Simulation summary

rock-salt hafnium nitride (space group Fm-3m), (001) surface plane, thickness t = 9.1 Å / RPBE / N(E) within ~0.2 eV of EF 0.420 states/eV per atom